At the r²SCAN level, the Σ5 (210)[001] symmetric tilt grain boundary in rock-salt TiN (remark: not checked against measurements) shows a work of separation of 2.73 J/m².
At the PBEsol level, the Σ9 (110)/(-7-78)[1-10] asymmetric tilt grain boundary in bcc W (remark: not checked against measurements) shows a work of separation of 4.75 J/m².
At the RPBE level, the (120) twin boundary in MnP-type NiSi (remark: not checked against measurements) shows a work of separation of 2.37 J/m².
According to r²SCAN, the body-centred cubic Mo(001) / O / body-centred cubic Mo(001) stack with O at 28.5 × 10¹⁴ cm⁻² (bottom-to-top order, close-packed directions parallel) (remark: this method missed its lab check; an idealized interface; a lower structure may exist) has a work of separation (at the weakest cut) of 1.59 J/m².
At the RPBE level, the (411) twin boundary in θ-CuAl2 (remark: not checked against measurements) shows a work of separation of 1.81 J/m².
According to PBEsol, the (103)[010] symmetric tilt grain boundary in C11b WSi2 (remark: not checked against measurements) has a work of separation of 4.49 J/m².
According to PBEsol, the Σ53 (6-41)[11-2] symmetric tilt grain boundary in diamond-cubic Si (remark: not checked against measurements; may depend on the cell's size) has a work of separation of 2.70 J/m².
At the r²SCAN level, the fcc Cu(111) / 3 O atoms per nm² / fcc Cu(111) junction (listed from the bottom up, close-packed rows parallel, the two leads twinned) (remark: this method missed its lab check; an idealized interface) shows a work of separation (at the weakest cut) of 2.54 J/m².
According to RPBE, the (101) twin boundary in C54 TiSi2 (a < b < c) (remark: not checked against measurements) has a work of separation of 3.05 J/m².
At the RPBE level, the Σ19 (331)[1-10] STGB in fcc Rh (remark: not checked against measurements) shows a work of separation of 2.99 J/m².
At the PBEsol level, the (41-52) twin boundary of WC (WC structure) (remark: not checked against measurements) shows a work of separation of 4.76 J/m².
At the RPBE level, the Σ5 (670)/(9-20)[001] asymmetric tilt grain boundary in fcc Al (remark: not checked against measurements) shows a work of separation of 1.36 J/m².
According to PBEsol, the Σ57 (871)[-111] symmetric tilt grain boundary in fcc Ir (remark: not checked against measurements) has a work of separation of 5.04 J/m².
At the HSE06 level, the (-101)-oriented twin boundary within monoclinic ZrO2 (remark: not checked against measurements) shows a work of separation of 2.10 J/m².
At the PBEsol level, the (22-43)[1-100] symmetric tilt grain boundary in hcp Ti (remark: not checked against measurements; the boundary is a wide layer) shows a work of separation of 3.92 J/m².
At the RPBE level, the (43-73) twin boundary in TaN of WC structure type (remark: not checked against measurements) shows a work of separation of 3.35 J/m².
According to r²SCAN, the bcc Mo(110) / 3.1 O atoms per nm² / hcp Ru(0001) junction (stack order bottom → top, 14:15 coincidence-lattice match, strained by at most 1.4%, twist angle 11° between consecutive crystals' close-packed rows) (remark: this method missed its lab check; an idealized interface) has a work of separation (at the weakest cut) of 3.90 J/m².
According to r²SCAN, the (101) twin boundary in β-Ga2O3 (remark: not checked against measurements) has a work of separation of 2.96 J/m².
At the r²SCAN level, the Σ57 (445)[1-10] symmetric tilt grain boundary in CsCl-type RhAl (remark: not checked against measurements; a lower structure may exist) shows a work of separation of 3.16 J/m².
According to PBEsol, CsCl-structured IrAl(110) on both sides of 7.9 Cl atoms per square nanometre (bottom-to-top order, close-packed directions parallel) (remark: the same calculation in r2SCAN missed its lab check; an idealized interface) has a work of separation (at the weakest cut) of 0.40 J/m².
At the r²SCAN level, the Σ9 (552)/(-1-12)[1-10] asymmetric tilt grain boundary in CsCl-type NiAl (remark: not checked against measurements; the cut leaves faces that lie above the crystal's plain ones; may depend on the cell's size) shows a work of separation of 3.31 J/m².
According to r²SCAN, the Rh2Si-terminated MnP-type RhSi(101) / 7.7 Cl atoms per nm² / Rh2Si-terminated MnP-type RhSi(101) junction (bottom-up stacking order, aligned close-packed rows, the two electrodes twinned with respect to each other) (remark: this method missed its lab check; an idealized interface; the parted faces rebuild) has a work of separation (at the weakest cut) of 0.50 J/m².
According to r²SCAN, the Σ83 (735)[11-2] symmetric tilt grain boundary in rock-salt MgO (remark: not checked against measurements) has a work of separation of 2.43 J/m².
According to RPBE, [1-100]-tilt (11-22) symmetric grain boundary in hexagonal close-packed ruthenium (remark: not checked against measurements) has a work of separation of 5.13 J/m².